Simulation summary

[PBE0-D3(BJ)//ωB97X-D3(BJ)] electron-induced loss of a singly charged chlorine cation from gas-phase HfCl₄(NH₃) leaving neutral HfCl₃(NH₃) and 2 free electrons (remark: not checked against measurements): thermodynamic energy threshold E_thr at 0 K = 18.09 eV
[r²SCAN+rVV10] amorphous SiO2 with one OH group to six Si (modelled as Si36O75H6), reaction Si-O + H2 → Si-H + H-O of one molecule with one Si-O bond, at one 1.63 Å bond picked for a low transition state, with the attacked Si bonded to 4 O, and the leaving O to 2 Si at an angle of 138° to the bond, with the molecule beside it, before it reacts (remark: the glass is a bond-switching model): QTAIM charge of the attacked Si center = 3.26 e, Bader charge q(O) of the leaving atom = -1.63 e, Bader effective charge of the attacking H atom from the molecule = 0.00 e, Bader charge q(H) of the transferred atom = 0.00 e
[CCSD(T)//ωB97X-D3(BJ)] SiCl₄ + SiH₄ → SiHCl₃ + SiH₃Cl (gas-phase ligand exchange) (remark: not checked against measurements): enthalpy of reaction at 298 K = -0.2 kJ mol⁻¹
[r²SCAN] amorphous indium gallium zinc oxide with an atomic ratio of In:Ga:Zn = 2:2:1, Ga atom (bonded to 6 O; 3.62 Å from the defect) at interstitial H (charge +1; as a hydroxyl; nearest metals In at 2.5 Å, In at 2.7 Å, In at 2.7 Å, In at 2.7 Å and Zn at 2.7 Å) (remark: such values missed their lab check; a learned potential made the glass; includes a lasting rearrangement of the glass): C_Q(⁷¹Ga) = -9.2 MHz, quadrupolar asymmetry parameter ηQ = 0.33
[r²SCAN+rVV10] wurtzite GaN in which Mg replaces 12.5% of the cations and 4.17% of the N sites are left vacant for charge compensation, σ = 0, Ga₄₂Mg₆N₄₆ SQS (one configuration), homogeneous P reversal, wurtzite → h-BN-like → inverted wurtzite: cell volume per cation at the saddle point = 22.34 Å^3, axial ratio c/a at the transition state = 1.368, computed E_gap (at the transition state) = 0.3 eV
[PBEsol on HSE06 geometries] wurtzite gallium(III) nitride (space group P6₃mc, hexagonal), substitutional As on the Ga site (As_Ga), charge +1, spin 1/2, about C3v symmetry, nucleus: As with 4 N at 1.91 to 2.16 Å, part of the defect, 2.16 Å from the atom with the most spin (remark: this charge is never the stable one; the isotropic part lacks core polarization; in a test radical the isotropic part was over 25% off the all-electron value): ⁷⁵As isotropic hfcc = 3862 MHz, b(⁷⁵As) (anisotropic hf term, A∥ = a + 2b) = 14.6 MHz
[ωB97M-V//ωB97X-D3(BJ)] the gas-phase dissociative ionization e⁻ + LaCl2(NMe2) → LaCl2⁺ + NMe2 + 2 e⁻ (remark: not checked against measurements): thermodynamic energy threshold E_thr at 0 K = 9.63 eV
[optB86b-vdW on r²SCAN geometries] copper dialuminide (space group I4/mcm, tetragonal), substitutional Mn on the Al site (Mn_Al) (remark: not checked against measurements): heat of solution of manganese (references: bulk Mn and bulk Al) = 0.67 eV
[PBE0-D3(BJ)] gas-phase reaction LaMe3 + H2O → LaMe2(OH) + CH4 (remark: not checked against measurements): reaction enthalpy at 298 K = -191.6 kJ mol⁻¹, reaction entropy at a temperature of 298 K and a pressure of 1 bar = -5 J/(mol K)
[PBEsol on HSE06 geometries] wurtzite zinc(II) oxide, substitutional Mg on the Zn site next to a Zn vacancy (Mg_Zn–V_Zn), Q = 0, S = 1, ~C1: net spin magnetization summed over all Mg sites = 0.00 electrons, net spin magnetization summed over all O sites = 1.73 electrons, net spin magnetization summed over all Zn sites = 0.27 electrons
[RPBE//rev-vdW-DF2] cyclo[CCH2CH2CHCHCH2CH2CH] adsorbed on Ir(111) precovered with 3.9 C per nm², surface cell area 1.03 nm² (remark: the same calculation in rev-vdW-DF2 missed its lab check on clean surfaces; the layer rearranges into a higher form than its reference, and a lower one may exist; the search may have missed a lower arrangement of the layer): formation energy relative to CH₄(g) and H₂(g) = 10.16 eV, coverage-induced change in adsorption energy from the clean surface (positive if weaker) = 0.80 eV
[r²SCAN+rVV10] bare α-Al2O3(0001), W atom (bonded to 6 F, and to O of the surface) of intact adsorbed WF6, coverage 0.73 per nm² (remark: partly dissociated, with a bond stretched by over 18%; at best metastable, as a reacted form is lower; a bond of the surface opens): minimum W–F bond length = 1.85 Å, longest W–F bond length = 2.22 Å, adsorbate–substrate bond distance d(W–O) = 1.86 Å, height above the topmost non-hydrogen atom of the adsorbate-free surface = 2.4 Å
[harmonic transition-state theory on rev-vdW-DF2] C2(ads) → 2 C(ads) on Cu(111) (remark: this method missed its lab check on barriers; only an estimate, as no saddle converged): log10(kf/s⁻¹) at 200 °C = -20.3, log10(kf/s⁻¹) at 300 °C = -14.5, log10(kf/s⁻¹) at 400 °C = -10.4
[BEEF-vdW on rev-vdW-DF2 geometries] unmodified TiN (100) surface, ordered monolayer of the thiol C4H10S (R-SH → RS* + ½ H2, R = butyl) (remark: not checked against measurements; a small difference, which magnifies errors): ΔE per added molecule (3.20 → 3.74 molecules/nm², ΔE < 0 favorable) = -0.2 eV, ΔE per added molecule (3.74 → 4.48 molecules/nm², ΔE < 0 favorable) = -1.3 eV
[ωB97M-V//ωB97X-D3(BJ)] the gas-phase ion-pair formation e⁻ + RhCp(CO)(NMe3) → Rh(CO)(NMe3)⁺ + Cp⁻ + e⁻ (remark: not checked against measurements; a ground state's spin is unsure): thermodynamic energy threshold E_thr at 0 K = 7.68 eV
[TASK] V_O + H near the interface of a-HfO₂ on a-InGaZnO₄, 2.4 Å into the a-InGaZnO₄ from interface 1 (remark: one site in one model; the glass itself may hold the carrier; the passivant doesn't stay bonded at the defect; includes a wider rearrangement of the stack; its depth differs with its charge; the same calculation in HSE06 missed its lab check): trap energy ET − EV for the +3/+1 transition, with respect to the a-InGaZnO₄ valence band = 2.30 eV
[r²SCAN+rVV10] free-standing (101) slab of polar orthorhombic (Pca21) HfO₂ with 8 cation layers, polar axis [001], (1×2) surface cell of 73 Å² with 3 × (OH⁻ adsorbed on the P+ surface, H⁺ on the P− surface) (remark: not checked against measurements): mean Bader charge of the cations in cation layer 1 from the face the polarization points toward = 2.62 e, mean Bader charge of the cations in cation layer 2 from the face the polarization points toward = 2.65 e, mean Bader charge of the cations in cation layer 3 from the face the polarization points toward = 2.66 e, mean Bader charge of the cations in cation layer 4 from the face the polarization points toward = 2.66 e, mean Bader charge of the cations in cation layer 5 from the face the polarization points toward = 2.66 e, mean Bader charge of the cations in cation layer 6 from the face the polarization points toward = 2.66 e
[detailed balance with unit sticking on r²SCAN+rVV10//rev-vdW-DF2] CH₂CHCHCH₂ adsorbed on the Ru(101̄5) surface (remark: the same calculation in rev-vdW-DF2 missed its lab check on binding energies): log10(kd/s⁻¹) for desorption at 200 °C = -19.9, log10(kd/s⁻¹) for desorption at 300 °C = -13.3, log10(kd/s⁻¹) for desorption at 400 °C = -8.8
[r²SCAN] N on O's site in amorphous In-Ga oxide (In:Ga = 1:1), at an O site originally bonded to Ga at 2.02 Å, In at 2.09 Å, In at 2.17 Å, In at 2.33 Å (remark: a learned potential made the glass; not checked against measurements, and a related check on crystals missed; a single hole may be bound too weakly; one site in one model): effective correlation energy U_eff = -0.24 eV
[ωB97M-V//ωB97X-D3(BJ)] the gas-phase dissociative ionization e⁻ + TeCl(SH) → Te(SH)⁺ + Cl + 2 e⁻ (remark: not checked against measurements; a ground state's spin is unsure): thermodynamic energy threshold E_thr at 0 K = 11.12 eV
[HSE] N on O's site with added H near the interface of amorphous HfO2 on amorphous InGa3Zn2O8, 6.4 Å into the amorphous InGa3Zn2O8 from interface 1 (remark: one site in one model; the passivant doesn't stay bonded at the defect; includes a wider rearrangement of the stack; its depth differs with its charge; this method missed its lab check): trap energy ET − EV for the +2/0 transition, with respect to the a-InGa₃Zn₂O₈ valence band = 1.21 eV
[rev-vdW-DF2] reaction Ir(cyclo[CCHCHCHCH])* → Ir* + cyclo[CCHCHCHCH]* on Si-terminated IrSi(011) (axes b < a < c) (remark: this method puts whole depositions too far uphill): ΔE_rxn (species adsorbed separately) = 1.16 eV
[scalar-relativistic LDA] two-atom system of uncharged Sr and Tl in free space, lowest-lying state found, unrestricted orbitals (remark: unlike r2SCAN's): net number of unpaired spins at a separation of 0.6 Å = 3, net number of unpaired spins at a separation of 1.5 Å = 1, net number of unpaired spins at a separation of 2.8 Å = 1
[rev-vdW-DF2] Al/Co-terminated CoAl(110) with one Al atom 2.1 Å below the surface replaced by Pt (remark: this method missed its lab check on pure metals): substitution energy of Pt for Al relative to bulk Pt and bulk Al = 1.63 eV